{"compound": "Fd-3m ScNi2(110) on Fm-3m CdF2(110)", "method": "r²SCAN+rVV10", "remark": "this method failed a lab check: work of separation", "ideal work of separation [J/m2]": 3.11}
{"compound": "film of Ti(10-10) (P63/mmc) on Ca3PN(110) (Pm-3m)", "method": "r²SCAN+rVV10", "remark": "this method failed a lab check: work of separation", "ideal work of separation [J/m2]": 1.83}
{"compound": "ZrS2/ZrSe2 heterobilayer", "method": "r²SCAN+rVV10", "interlayer binding energy per unit area [meV Å⁻²]": 13.7, "vertical distance between the layers [angstrom]": 3.34, "interfacial dipole step ΔV [eV]": 0.0132}
{"compound": "Pm-3m BaZrO3(100) on C2/c Ba2ZnO3(001), fit 2", "method": "r²SCAN+rVV10 with HSE06 band edges", "VBO (BaZrO3 relative to Ba2ZnO3) [eV]": -0.326, "CBO (BaZrO3 relative to Ba2ZnO3) [eV]": -0.116}
{"compound": "film of YB6(110) (Pm-3m) on KMgF3(110) (Pm-3m), coincidence cell 2", "method": "r²SCAN+rVV10", "remark": "this method failed a lab check: work of separation", "ideal work of separation [J/m2]": 1.29}
{"compound": "SiO2(101) (P41212) on CdSe(10-10) (P63mc), coincidence cell 2", "method": "r²SCAN+rVV10 with HSE06 band edges", "VBO (SiO2 relative to CdSe) [eV]": -3.14, "CBO (SiO2 relative to CdSe) [eV]": 2.95}
{"compound": "BiGaGe6O16", "space_group": "P-1", "method": "DFT (r2SCAN)", "magnetic moment per atom [μB/atom]": 0.00}
{"compound": "Pnma BaCl2(001) on Pnma PbCl2(001)", "method": "r²SCAN+rVV10", "ideal work of separation [J/m2]": 0.748, "shortest nearest-neighbour distance across the interface [angstrom]": 3.04, "interface dipole barrier [eV]": 0.0457}
{"compound": "Pm-3m VTc(110) on P42/mnm ZnF2(110)", "method": "r²SCAN+rVV10", "shortest nearest-neighbour distance across the interface [angstrom]": 2.04, "interface dipole barrier [eV]": -0.887}
{"compound": "KBr(110) (rock salt structure)–Rh(001) interface", "method": "r²SCAN+rVV10 with HSE06 band edges", "n-SBH [eV]": 2.24}
{"compound": "film of Au(110) (Fm-3m) on Pt2Ge3(100) (Pnma), coincidence cell 2", "method": "r²SCAN+rVV10", "shortest nearest-neighbour distance across the interface [angstrom]": 2.49, "interfacial contact potential [eV]": 0.338}
{"compound": "film of Pt(111) (Fm-3m) on ZrN(100) (Fm-3m)", "method": "r²SCAN+rVV10", "ideal work of separation [J/m2]": 3.85, "shortest nearest-neighbour distance across the interface [angstrom]": 2.68, "interfacial contact potential [eV]": 3.57}